Computed values

Within vdW-DF2, Ag5NiSn2 (space group #25) (at 12 GPa) is found to have a volume per atom of 18.3 Å³ per atom.

Experimentally, unstrained WTe2 (Pmn21) has a density of 9.4 g/cm³. 2H-WTe2 (+2.4% biaxial strain in the (0001) plane) was studied in rev-vdW-DF2, where its a equals 3.621 Å, its lattice parameter c equals 13.95 Å, its density ρ equals 9.209 g/cm^3, its mean distance to the closest neighbouring atom equals 2.752 Å, its minimum first-shell distance around Te equals 2.752 Å and its largest Te–ligand distance in the first coordination shell equals 2.752 Å.

In the lab, Ga0.75Al0.25As (alloy, F-43m) shows a band gap of 1.81 eV (film, 300 K, direct, reflectivity). luzonite-type AlGa3As4 was studied in r2SCAN, where its computed direct band gap equals 1.283 eV.

Au3La (space group #225) was studied in WC, where its volume per atom equals 21.7 Å³ per atom.